First-principles data

rupture of the Si-N bond of Si(NH2)(OH)2-N(SiH3)2 (cluster model of silicon nitride) in aqueous solution by the anion HO2⁻ with its O-O bond kept (associative attack at 1 molar etchant, with 3 more water molecules included explicitly) was studied in LC-ωPBE-D3(BJ)/SMD//B3LYP-D4 (remark: this method missed its lab check), where its Gibbs energy of the third intermediate relative to the separated reactants (adduct, 25 °C) equals 1.8 kJ/mol, its Gibbs energy of the fourth intermediate relative to the separated reactants (adduct, 25 °C) equals 40.9 kJ/mol, its Gibbs energy of the fifth transition state relative to the separated reactants (Si-N breaks, 25 °C) equals 44.6 kJ/mol and its Gibbs energy of the product complex relative to the separated reactants (25 °C) equals -25.4 kJ/mol.
the aqueous hydrolysis by water of the Ge-O bond in the germanium silicate cluster model GeF3-OSi(OH)3 (in neat water with 3 additional explicit waters, associative route) was studied in ωB97M-V/SMD//B3LYP-D4 (remark: this method missed its lab check), where its Gibbs energy of the third intermediate relative to the separated reactants (adduct, 25 °C) equals -38.4 kJ/mol, its Gibbs energy of the fourth intermediate relative to the separated reactants (adduct, 25 °C) equals -16.0 kJ/mol, its Gibbs energy of the fifth transition state relative to the separated reactants (Ge-O breaks and H transfer, 25 °C) equals -7.7 kJ/mol and its Gibbs energy of the product complex relative to the separated reactants (25 °C) equals -38.0 kJ/mol.
Within r2SCAN-D4/SMD//B3LYP-D4, HF2⁻/NH4⁺ attack on the Si–O bond of Si(NH2)2(OH)–OSiH3 (SiON cluster model) in water (3 additional explicit water molecules, 1 M preassociated etchant, associative pathway) (remark: this method missed its lab check) is found to have a Gibbs energy of the third intermediate relative to the separated reactants (adduct, 25 °C) of -76.8 kJ/mol, a Gibbs energy of the fourth transition state relative to the separated reactants (Si-O breaks, 25 °C) of 0.9 kJ/mol and a Gibbs energy of the product complex relative to the separated reactants (25 °C) of -12.3 kJ/mol.
the wet-etch scission of the Si-Si bond of the Si-rich SiN_x model cluster Si(NH2)3-SiH3 by HF2⁻ (associative attack at 1 molar etchant, with 3 more water molecules included explicitly) was studied in r2SCAN-D4/SMD//B3LYP-D4 (remark: this method missed its lab check), where its Gibbs energy of the third intermediate relative to the separated reactants (with the bond broken and a new group on the center, 25 °C) equals -41.2 kJ/mol, its Gibbs energy of the fourth transition state relative to the separated reactants (H transfer, 25 °C) equals -24.6 kJ/mol and its Gibbs energy of the product complex relative to the separated reactants (25 °C) equals -128.3 kJ/mol.
the reaction in water of the H2F3⁻ anion with the silicon nitride model compound Si(NHSiH3)(NH2)2-NHSiH3 to break the Si–N bond (associative attack at 1 molar etchant, with 3 more water molecules included explicitly) was studied in ωB97M-V/SMD//B3LYP-D4 (remark: this method missed its lab check), where its Gibbs energy of the third intermediate relative to the separated reactants (adduct, 25 °C) equals -71.7 kJ/mol, its Gibbs energy of the fourth intermediate relative to the separated reactants (adduct, 25 °C) equals -37.1 kJ/mol, its Gibbs energy of the fifth transition state relative to the separated reactants (H transfer, 25 °C) equals -31.0 kJ/mol, its Gibbs energy of the fifth intermediate relative to the separated reactants (adduct, 25 °C) equals -41.4 kJ/mol, its Gibbs energy of the sixth transition state relative to the separated reactants (Si-N breaks, 25 °C) equals -35.0 kJ/mol and its Gibbs energy of the product complex relative to the separated reactants (25 °C) equals -81.9 kJ/mol.
Within ωB97M-V/SMD//B3LYP-D4, the aqueous cleavage of the Si-O bond of Si(OH)F2-OSiH3 (a cluster model of SiO2) by water (4 further explicit waters, in pure water, associative path) (remark: this method missed its lab check) is found to have a Gibbs energy of the third intermediate relative to the separated reactants (adduct, 25 °C) of 40.2 kJ/mol and a Gibbs energy of the product complex relative to the separated reactants (25 °C) of 20.9 kJ/mol.